Calculated properties

[r2SCAN] apatite-type calcium vanadate fluoride: mean Bader basin volume (Ca) = 12.1 Å³, mean Bader basin volume (V) = 7.4 Å³, mean Bader basin volume (O) = 15.4 Å³, mean Bader basin volume (F) = 18.2 Å³
[r2SCAN] RhSc₃Te₂Zr₃ (space group P6̄2m, No. 189): mean Bader basin volume (Sc) = 12.2 Å³, mean Bader basin volume (Zr) = 20.8 Å³, mean Bader basin volume (Rh) = 29.6 Å³, mean Bader basin volume (Te) = 32.1 Å³
[r2SCAN+rVV10] Cl₇Na₃Sn₂ (space group Cmc2₁, No. 36): mean Bader basin volume (Na) = 10.0 Å³, mean Bader basin volume (Sn) = 23.3 Å³, mean Bader basin volume (Cl) = 33.1 Å³
[r2SCAN] filled skutterudite EuRu₄Sb₁₂: mean Bader basin volume (Eu) = 21.4 Å³, mean Bader basin volume (Ru) = 19.5 Å³, mean Bader basin volume (Sb) = 25.7 Å³
[r2SCAN] AgPt₈Rh₂ (space group C2/m, No. 12): mean Bader basin volume (Rh) = 13.4 Å³, mean Bader basin volume (Pt) = 15.9 Å³, mean Bader basin volume (Ag) = 13.4 Å³
[r2SCAN+rVV10] C₂H₄ClF₆OSb (space group P2₁/c, No. 14): mean Bader basin volume (Sb) = 8.2 Å³, mean Bader basin volume (H) = 5.1 Å³, mean Bader basin volume (C) = 7.8 Å³, mean Bader basin volume (O) = 13.6 Å³, mean Bader basin volume (Cl) = 27.8 Å³, mean Bader basin volume (F) = 16.2 Å³
[r2SCAN] SrCu3Sb2 (space group C2/m): mean Bader basin volume (Sr) = 20.3 Å³, mean Bader basin volume (Cu) = 14.5 Å³, mean Bader basin volume (Sb) = 31.5 Å³
[r2SCAN] As₃Ge₃Ti₁₀ (space group P6̄2m, No. 189): mean Bader basin volume (Ti) = 11.8 Å³, mean Bader basin volume (Ge) = 22.6 Å³, mean Bader basin volume (As) = 22.8 Å³